Q: What does SOGGA give for HfMoS4 (hafnium molybdenum sulfide) [#15]?
A: The density of states within about 0.4 eV of the Fermi level is 0.472 states/eV per atom.

Q: What does PBEsol give for IrRh2Te3S6 [#12]?
A: The density of states within about 0.4 eV of the Fermi level is 0.322 states/eV per atom, the shear modulus (Hill average) is 12.13 GPa, the Young's modulus (Hill average) is 34.63 GPa, the highest zone-centre vibration of the computed cell is 381.5 cm⁻¹, the Poisson's ratio (Hill average) is 0.428 and the longitudinal speed of sound in a polycrystal is 3.852 km/s.

Q: What does PBEsol give for NiAs-type PtBi?
A: The density of states within about 0.4 eV of the Fermi level is 0.488 states/eV per atom and the highest zone-centre vibration of the computed cell is 127.0 cm⁻¹.

Task: estimate the optB86b-vdW result for Fe2As2O7 [#12].
Answer: density of states within about 0.4 eV of the Fermi level 0.498 states/eV per atom, spin polarisation near the Fermi level -97.27 % and largest spin moment on one atom 3.621 μB